{"compound": "cubic Sc2IrCu", "space_group": "Fm-3m, No. 225", "system": "neutral Sc monovacancy, 32-atom cell, from the pure elements", "method": "r2SCAN", "ΔEf [eV]": 3.21}
{"compound": "triclinic Ag9BS6", "space_group": "P1, No. 1", "system": "neutral S monovacancy (site 6 of 6), 32-atom cell, from the pure elements", "method": "PBEsol", "ΔEf [eV]": 0.89}
{"compound": "tetragonal WRhPt14", "space_group": "P4/mmm, No. 123", "system": "neutral W-on-Pt antisite defect (site 2 of 5), 32-atom cell, from the pure elements", "method": "TPSS", "remark": "doubtful: it includes the strain energy of another functional's geometry", "ΔEf [eV]": -0.14}
{"compound": "tetragonal MnRh3Zn4", "space_group": "P4/mmm, No. 123", "system": "neutral Rh monovacancy (8-fold site), 32-atom cell, from the pure elements", "method": "PBEsol", "ΔEf [eV]": 0.95}
{"compound": "Ga4PAsSb2", "space_group": "Pmm2", "system": "neutral Sb vacancy, 32-atom cell, from the pure elements", "method": "r2SCAN", "ΔEf [eV]": 2.49}
{"compound": "Sc4GeSe3", "space_group": "I4/mmm", "system": "neutral N interstitial, 32-atom cell, from the pure elements", "method": "PBEsol", "ΔEf [eV]": 0.07}
{"compound": "Ca6FeN5", "space_group": "P63/mcm", "system": "neutral Cu interstitial, 24-atom cell, from the pure elements", "method": "HSE06", "remark": "doubtful: it includes the strain energy of another functional's geometry", "ΔEf [eV]": 1.82}
{"compound": "tetragonal MgLaPd2Ga", "space_group": "I-4m2, No. 119", "system": "neutral Ga monovacancy, 25-atom cell, from the pure elements", "method": "SCAN+rVV10", "remark": "doubtful: it includes the strain energy of another functional's geometry", "ΔEf [eV]": 1.83}
{"compound": "cubic BaSr3Pd", "space_group": "Pm-3m, No. 221", "system": "neutral O interstitial, 35-atom cell, from the pure elements", "method": "MACE-MPA-0 (machine-learned potential)", "ΔEf [eV]": -4.86}
{"compound": "orthorhombic Ga4TeSe3", "space_group": "Pmn21, No. 31", "system": "neutral Ga monovacancy (site 3 of 4), 32-atom cell, from the pure elements", "method": "LDA", "remark": "doubtful: it includes the strain energy of another functional's geometry", "ΔEf [eV]": 2.30}
{"compound": "hexagonal Ti3SiN2", "space_group": "P63/mmc, No. 194", "system": "neutral O interstitial, 48-atom cell, from the pure elements", "method": "r2SCAN", "ΔEf [eV]": -2.35}
{"compound": "tetragonal HgAl2Po4", "space_group": "I-4, No. 82", "system": "neutral Hg monovacancy, 35-atom cell, from the pure elements", "method": "PET-MAD-S 1.6 (machine-learned potential)", "ΔEf [eV]": 0.85}
{"compound": "ilmenite-type CdSnO3", "system": "neutral Sn-on-Cd antisite defect, 40-atom cell, from the pure elements", "method": "PBEsol", "ΔEf [eV]": 0.27}
{"compound": "orthorhombic LaPtSi2", "space_group": "Cmcm, No. 63", "system": "neutral La monovacancy, 32-atom cell, from the pure elements", "method": "AM05", "remark": "doubtful: it includes the strain energy of another functional's geometry", "ΔEf [eV]": 5.30}
{"compound": "tetragonal YRuPO", "space_group": "P4/nmm, No. 129", "system": "neutral Ru-on-Y antisite defect, 32-atom cell, from the pure elements", "method": "HSE06", "remark": "doubtful: it includes the strain energy of another functional's geometry", "ΔEf [eV]": 9.41}
{"compound": "La2MoO6", "space_group": "P21/c", "system": "neutral Mo-on-La antisite, 36-atom cell, from the pure elements", "method": "PBEsol", "ΔEf [eV]": 6.76}